Computed values

CsSbS₂ (P2₁/c, monoclinic) was studied in r²SCAN+rVV10, where its mean Bader basin volume (Cs) equals 37.4 Å³, its mean Bader basin volume (Sb) equals 25.4 Å³ and its mean Bader basin volume (S) equals 32.8 Å³.
TlSbP₂Se₆ (P2₁, monoclinic) was studied in r²SCAN+rVV10, where its elastic constant (C44) equals 18.2 GPa, its elastic constant (C55) equals 13.6 GPa, its elastic constant (C66) equals 10.8 GPa, its elastic constant (C15) equals 2.8 GPa, its elastic constant (C25) equals -0.3 GPa and its elastic constant (C35) equals 1.1 GPa.
Li2Pb3Cl8 (C2/m) was studied in r²SCAN+rVV10, where its field gradient Vzz (Li) equals 0.067 ×10²¹ V/m², its field gradient's asymmetry (Li) equals 0.64, its quadrupole coupling size (Li) equals 0.064 MHz and its highest NQR line (Li) equals 0.034 MHz.
Pd₂BiTe (Pbcm, orthorhombic) was studied in DFT-r2SCAN, where its plasma frequency equals 4.11 eV, its rms Fermi velocity equals 5.79 ×10⁵ m/s, its resistivity times mean free path equals 18.5 ×10⁻¹⁶ Ω m², its lowest plasma frequency equals 3.81 eV, its highest plasma frequency equals 4.26 eV and its resistivity times mean free path along best axis equals 16.9 ×10⁻¹⁶ Ω m².
Na3Cr3SiS8 (R-3m) was studied in r²SCAN shifted to the HSE06 gap, where its refractive index at 589 nm (across c) equals 2.96 and its refractive index at 589 nm (along c) equals 2.49.
RbAgThS3 (Cmcm) was studied in r²SCAN with spin–orbit coupling, where its valence spin splitting equals 0.00 meV, its valence spin splitting coefficient α equals 0.00 eV Å, its conduction spin splitting equals 0.00 meV and its conduction spin splitting coefficient α equals 0.00 eV Å.
Within DFT-HSE06, EuAmO4 (R-3m) is found to have a calculated least direct gap of 1.18 eV.
Within DFT-r2SCAN, SrAl2Ge2O8 (C2/c) is found to have an electrons per atom (filled shells, O 2p) of 5.2 and a band centre from the valence band top (filled shells, O 2p) of -1.91 eV.